Simulation summary

[rev-vdW-DF2//r2SCAN+rVV10] amorphous HfO₂ surface with an OH density of 6.7 nm⁻², reaction O-H* + HfCl4 → O-HfCl3* + HCl at a full inhibitor layer of 1,3-dimethylimidazol-2-ylidene (bound by IMe + H* → C5H9N2*; 0.8 per nm²), in-plane cell area 1.19 nm² (remark: not checked against measurements; from a constrained structure, not a true saddle; one patch of a glass that a learned potential made; the products lie above the transition state): transition-state energy relative to the separated reactants = -1.48 eV, ETS(inhibited) − ETS(uninhibited), each at its best site = -0.17 eV